First-principles data

Crystal; Space group; System; Functional; Result; experiment
KCuZnP4; Fdd2; -; GGA-PBE; "theoretical density 3.53 g/cm3; decomposition energy (negative if stable) 43 meV/atom; cohesive energy 3.05 eV/atom; density of states at the Fermi level 0.08 per eV per atom"; -
C2CaNi; Cc, No. 9; -; GGA-PBE; "theoretical density 4.01 g/cm3; decomposition energy (negative if stable) -37 meV/atom; cohesive energy 5.78 eV/atom"; -
B2MgO6Sr2; C2/m, No. 12; -; r²SCAN+rVV10; "theoretical density 4.29 g/cm3; decomposition energy (negative if stable) -35 meV/atom; cohesive energy 6.33 eV/atom"; -
CCl2CrMo; P2/m, No. 10; -; r²SCAN+rVV10; "theoretical density 4.88 g/cm3; decomposition energy (negative if stable) 188 meV/atom; cohesive energy 4.77 eV/atom"; -
Al2Mg2Se5; Cc, No. 9; -; r²SCAN+rVV10; "theoretical density 3.62 g/cm3; decomposition energy (negative if stable) 38 meV/atom; cohesive energy 3.92 eV/atom"; -
K3Sb3Sc2; C2/m, No. 12; -; r²SCAN; "theoretical density 3.23 g/cm3; decomposition energy (negative if stable) 76 meV/atom; cohesive energy 3.08 eV/atom"; -
double perovskite Ca2FeO6W; -; -; r²SCAN+U; "theoretical density 5.85 g/cm3; decomposition energy (negative if stable) -17 meV/atom"; -
Co2NaO4; P21/m, No. 11; -; GGA-PBEsol; "theoretical density 4.55 g/cm3; density of states at the Fermi level 0.74 per eV per atom"; -
sodium aluminum sulfate; C2/m, No. 12; -; r²SCAN; "theoretical density 2.89 g/cm3; decomposition energy (negative if stable) -5 meV/atom; cohesive energy 4.79 eV/atom"; density 2.85 g/cm³ (monoclinic)
LuPO4; I41/a; -; GGA-PBE; "theoretical density 6.96 g/cm3; decomposition energy (negative if stable) 92 meV/atom; cohesive energy 6.23 eV/atom"; LuPO4 (I41/amd): density 6.5 g/cm³ (single crystal, Ce-activated)
AgO6Re2; P4/mmm, No. 123; -; r²SCAN; "theoretical density 8.67 g/cm3; cohesive energy 5.34 eV/atom; density of states at the Fermi level 0.218 per eV per atom"; -
Sc3Ta5V16; P-43m, No. 215; nonmagnetic calculation; r²SCAN; "theoretical density 8.27 g/cm3; cohesive energy 5.19 eV/atom; density of states at the Fermi level 2.118 per eV per atom"; -
BiFeO6Te; P-31c, No. 163; -; r²SCAN+U; "theoretical density 6.90 g/cm3; decomposition energy (negative if stable) -11 meV/atom"; -
K2NaO6Os; Fm-3m, No. 225; -; r²SCAN; "theoretical density 4.50 g/cm3; decomposition energy (negative if stable) 86 meV/atom; cohesive energy 4.17 eV/atom; density of states at the Fermi level 0.62 per eV per atom"; -
GaN4SbZn2; Pc, No. 7; -; r²SCAN+D4; "theoretical density 6.37 g/cm3; decomposition energy (negative if stable) -1 meV/atom"; -
Eu3SeF4; R-3m; -; GGA-PBE; "theoretical density 6.40 g/cm3; decomposition energy (negative if stable) 21 meV/atom; cohesive energy 4.94 eV/atom; density of states at the Fermi level 0.10 per eV per atom"; -
Er2ReSi3Ti2; I4/m, No. 87; -; r²SCAN; "theoretical density 8.27 g/cm3; density of states at the Fermi level 0.401 per eV per atom"; -
BLi9N4; P2/m, No. 10; -; r²SCAN; "theoretical density 1.59 g/cm3; decomposition energy (negative if stable) 35 meV/atom; cohesive energy 3.46 eV/atom"; -
Cl3KPd; Cmcm, No. 63; -; r²SCAN; "theoretical density 3.57 g/cm3; decomposition energy (negative if stable) 60 meV/atom; cohesive energy 3.05 eV/atom"; -
Co3O6V; R3, No. 146; -; r²SCAN+U; "theoretical density 5.57 g/cm3; decomposition energy (negative if stable) 99 meV/atom"; -
Cl3CsSi; R3m, No. 160; -; r²SCAN; "theoretical density 2.69 g/cm3; decomposition energy (negative if stable) 167 meV/atom; cohesive energy 3.31 eV/atom"; -
Ba3Lu2O5Cl2; I4/mmm; -; r²SCAN; "theoretical density 6.46 g/cm3; cohesive energy 5.98 eV/atom"; -
Pb15S3V2; P-3m1, No. 164; -; GGA-PBEsol; "theoretical density 10.35 g/cm3; density of states at the Fermi level 0.66 per eV per atom"; -
Cs2Ni3S2; R-3m, No. 166; -; r²SCAN; "theoretical density 4.20 g/cm3; decomposition energy (negative if stable) 187 meV/atom; cohesive energy 3.58 eV/atom; density of states at the Fermi level 0.34 per eV per atom"; -
potassium vanadium antimonide; P6/mmm, No. 191; -; r²SCAN; "theoretical density 5.54 g/cm3; decomposition energy (negative if stable) -9 meV/atom; cohesive energy 3.38 eV/atom; density of states at the Fermi level 0.33 per eV per atom"; -
AlGeY; Pnma, No. 62; -; r²SCAN; "theoretical density 5.16 g/cm3; decomposition energy (negative if stable) 74 meV/atom; cohesive energy 4.51 eV/atom; density of states at the Fermi level 0.20 per eV per atom"; -
CuRbSc2Se4; Cmcm, No. 63; -; r²SCAN+rVV10; "theoretical density 4.92 g/cm3; decomposition energy (negative if stable) 28 meV/atom; cohesive energy 4.60 eV/atom"; -
SmBi3; Im-3m; -; r²SCAN+rVV10; "theoretical density 9.34 g/cm3; decomposition energy (negative if stable) 228 meV/atom; density of states at the Fermi level 0.45 per eV per atom"; -
Br2Mn3Se2; Imma, No. 74; -; r²SCAN+rVV10; "theoretical density 4.74 g/cm3; cohesive energy 3.65 eV/atom"; -
sodium hydrosulfide; P3112, No. 151; -; r²SCAN; "theoretical density 1.61 g/cm3; decomposition energy (negative if stable) 13 meV/atom; cohesive energy 2.92 eV/atom"; NaHS (R-3m): density 1.79 g/cm³ (298 K)
CoMgO6Sm2; P21/c, No. 14; -; r²SCAN+U; "theoretical density 7.22 g/cm3; decomposition energy (negative if stable) -13 meV/atom"; -
N4TaUZr2; P3m1, No. 156; -; r²SCAN; "theoretical density 11.13 g/cm3; decomposition energy (negative if stable) 75 meV/atom; cohesive energy 7.14 eV/atom; density of states at the Fermi level 0.33 per eV per atom"; -